compound  symmetry  system  theory  result
CuCd₂InSe₄  I4̄2m  -  MS0  mean atomic volume 26.7 Å³ per atom
zircon-type LuVO4  I41/amd  -3% biaxial strain in the (001) plane  PET-MAD-S 1.6 (machine-learned potential)  energy relative to the unstrained structure 20.51 meV per atom; half-trace of the in-plane stress tensor (compression negative) -9.043 GPa
Ni₂AuZn  P4/mmm  under 2.5 GPa pressure  PET-OMat-S (machine-learned potential)  mean atomic volume 13.0 Å³ per atom
Ta₂WSiC₄  P3m1  -  MS-PBEl  N(E) within ~0.2 eV of EF 0.468 states/eV per atom
W₂B₃  Cmcm  at the lattice parameters of Cr₂B₃  HSE06 hybrid DFT  computed electronic band gap 0.00 eV
KFeO3  Pm-3m  -  r2SCAN meta-GGA  mean atomic volume 11.0 Å³ per atom
Rb2K2Mg2SnSi  Amm2  -  GGA-PBEsol  ΔHf -0.05 eV atom⁻¹
HP1-silicon disulfide  -  -2.4% axial strain in the [001] direction  PBEsol0  computed min. direct gap 5.125 eV